Formula & Symmetry & System & Method & Remark & Result \\
\hline
reaction AlH3(N(CH3)3)* → AlH2(N(CH3)3)* + H* on Al-terminated Al3Ti(110) precovered with 17.9 Ti per nm² & - & 1.4 nm² cell & rev-vdW-DF2 & this method missed its lab check on clean surfaces' barriers; the program warned about an electronic state; an adsorbed state may be short-lived; it may split as it lands; the surface itself rearranges & transition-state energy relative to the adsorbed reactant 0.05 eV \\
uncovered (0001) face of ruthenium & - & band of the twist of CH2 bonded to N and Ru (mixed with the rock of CH2 bonded to N and Ru; rock of CH3 bonded to N; one mode per cell) at the reacting site after the step NMe2* → MeN=CH2* + H* (earlier: NMe2 is adsorbed alone), 1.0 nm² cell & r²SCAN+rVV10 & the product may have lower forms & fraction of the band's vibrational character from the assigned motion 50 % \\
(111) face of silicon with one OH grafted onto each outermost silicon atom & - & band of the Si-O stretch of OH bonded to Si (mixed with the bend of OH bonded to Si; motion of the slab's own bonds; 5 modes per cell) at the reacting site after the step O-H* + HfCl4 → O-HfCl3* + HCl, 1.2 nm² cell & rev-vdW-DF2 & an idealized termination; the product may have lower forms & intensity-weighted harmonic frequency ΣI_iω_i/ΣI_i 788 cm⁻¹ \\
BN & F-43m & point defect Ag(i) & r²SCAN with HSE06 band edges & a lower state may be missing; not converged with the cell's size; less sure for a partly filled d or f shell; the host's gap may be too narrow; the guest may have taken a host atom's site & trap level E_t − E_v (+1/−1) 3.11 eV; trap depth E_c − E_t (+1/−1) 2.68 eV \\
gaseous 4-CF3C6H4NH2 & - & name: 4-(trifluoromethyl)aniline & G0W0@ωB97X-D3(BJ)//ωB97X-D3(BJ) & not checked against measurements & E_B of occupied level 25 (numbered from the HOMO, degenerate levels grouped) 29.0 eV; E_B of occupied level 26 (numbered from the HOMO, degenerate levels grouped) 37.6 eV; E_B of occupied level 27 (numbered from the HOMO, degenerate levels grouped) 40.3 eV \\
perovskite CaTiO3 with 4 Ca replaced by Ba and 4 Ti by Hf in a supercell of 8 formula units & - & one quasi-random cell, stress-free, space group P1 & GGA-PBEsol & not checked against measurements & frequency of the hardest optical Γ mode in the 40-atom cell with no LO-TO correction 823 cm⁻¹ \\
wurtzite AlN & - & point defect Mo(Al), charge -1, spin 2, about C1 symmetry, nucleus: Mo with 4 N at 2.11 to 2.18 Å, part of the defect and with the most spin & HSE & transition-metal guests' couplings missed their lab check; the orbital term is left out, and may be large & ⁹⁵Mo Fermi-contact hyperfine constant 51.5 MHz; molybdenum-95 axial hyperfine coupling b (A∥ = a + 2b) 8.79 MHz \\
gas-phase protolysis Pt(MeCp)(CH3)3 + CH3CH2OH → Pt(CH3CH2O)(MeCp)(CH3)2 + CH4 & - & - & transition-state theory with Eckart tunneling on PW6B95-D3(BJ)//ωB97X-D3(BJ) & the same calculation in ωB97M-V missed its lab check on rates & log10(k_∞/cm³ molecule⁻¹ s⁻¹) at 100 °C -39.6; log10(k_∞/cm³ molecule⁻¹ s⁻¹) at 200 °C -34.6; log10(k_∞/cm³ molecule⁻¹ s⁻¹) at 300 °C -31.2; log10(k_∞/cm³ molecule⁻¹ s⁻¹) at 400 °C -28.7 \\